DFT results

gaseous Cu(C7H12NS2)2 (C7H12NS2 has SMILES S=C([S-])N1CCCCCC1), from the crystal with space group P21/c, 2 formula units per primitive cell by r2SCAN on an unrelaxed geometry taken from a crystal => energy of the S = 3/2 state relative to the S = 1/2 state 326 kJ/mol
gaseous Cu(tfac)2, from the crystal with space group P-1, 1 formula unit per primitive cell by r2SCAN on an unrelaxed geometry taken from a crystal => energy of the S = 3/2 state relative to the S = 1/2 state 275 kJ/mol
gaseous Cu(C9H13N2)2 (C9H13N2 has SMILES C(=C1CCC[N-]1)C1=NCCC1), from the crystal with space group C2/c, 4 formula units per primitive cell by r2SCAN on an unrelaxed geometry taken from a crystal => energy of the S = 3/2 state relative to the S = 1/2 state 257 kJ/mol
gaseous Cu(thd)2, from the crystal with space group P21/c, 2 formula units per primitive cell by r2SCAN on an unrelaxed geometry taken from a crystal => energy of the S = 3/2 state relative to the S = 1/2 state 288 kJ/mol